Calculated properties

InAl2P2As(10-10) surface (P6_3mc), 6.9 Å film by HISS → electron affinity χ 3.69 eV
intermetallic VWMoRu(110) surface (F-43m), 6.5 Å film by r²SCAN+SOC → calculated Eg 0.00 eV
Al4CO4 (Cmc2_1), Pb on the Al site (site 3 of 3), 12.5% Pb by LDA → net magnetic moment of the simulation cell (spin only) 1 μ_B, maximum spin magnetic moment on a single atom 0.451 μ_B
NbAl8 (C2/m), middle pair by vdW-DF3-opt1 (remark: doubtful: it includes the strain energy of another functional's geometry) → pair interaction energy (negative = attractive) -0.020 eV
uranium vanadium oxide (UV2O6) (C2/m) by PBEsol → ΔHf -2.74 eV atom⁻¹
Cs2CaCl2I2(100) surface (I4/mmm), 10.8 Å film by PBEsol+D3(BJ) → specific surface energy 0.38 J m-2
palladium silicide (Pd2Si) (P31m), Sc on the Pd site (4-fold site), 1 in 18 by r2SCAN → DOS within ~0.4 eV of EF 0.236 states/eV per atom
L21 NbNi2Sn by HSE06 (remark: doubtful: it includes the strain energy of another functional's geometry) → ΔHf -0.29 eV atom⁻¹
yttrium telluride (Y5Te), (110) film, about 13 Å thick by HSE06 → calculated Eg 0.00 eV
Rb2PdI6 (I4/m) by PBEsol (remark: doubtful: it relaxed to a cell whose proportions differ from the given one's by over 8%) → lowest Γ-point phonon frequency excluding acoustic modes (imaginary reported as negative) 34.01 cm⁻¹
V6GeSb (Pm-3), neutral N interstitial, 32-atom cell by HSE06 → DOS within ~0.4 eV of EF 0.489 states/eV per atom
Hf6AlInP2 (Amm2) by MS-B86bl (remark: doubtful: it includes the strain energy of another functional's geometry) → ΔHf -0.62 eV atom⁻¹
iron aluminum silicide (Fe4Al3Si) (P4/mmm), (110) slab, 6.0 Å film by r2SCAN (remark: doubtful: it includes the strain energy of another functional's geometry) → specific surface energy 1.89 J m-2
manganese cobalt germanide (MnCo2Ge) (I4/mmm) by HSE06 → volume 11.8 A^3/atom
potassium gadolinium sulfide (KGdS2) (R-3m), (11-20) slab, 4.0 Å film by HSE06 (remark: doubtful: it includes the strain energy of another functional's geometry) → specific surface energy 0.55 J m-2
Cs3RbNa2As2 (P3m1) by HSE06 → ΔHf -0.37 eV atom⁻¹